DFT results

a-InGaZnO4 cooled at a rate of 3 × 10¹² K/s, O atom (bonded to 1 In and 2 Ga; 3.97 Å from the defect) at an O vacancy (charge +2; the missing O was bonded to 1 Ga and 2 Zn; nearest metals Zn at 2.1 Å, Ga at 2.1 Å, Zn at 2.9 Å, In at 2.9 Å and Ga at 3.1 Å)
functional: HSE06 on r2SCAN geometries
remark: such values missed their lab check; a learned potential made the glass; includes a lasting rearrangement of the glass
oxygen-17 quadrupolar coupling C_Q: 5.84 MHz